Computed values

formula & case & method & remark & solution energy (taking up monoclinic ZrO2 and giving off monoclinic HfO2) [eV per Zr] & vacuum-level step change ΔΔE_vac (doped minus undoped, dopant side minus opposite side) [eV] \\
\hline
vacuum-separated HfO2 (-111) slab containing 6 cation layers and constructed from the monoclinic structure (space group P21/c) & bare, doped with 1 Zr for Hf per 44 Å² cell, dopants in the second cation layer & r2SCAN+rVV10 & not checked against measurements & 0.004 & -0.03 \\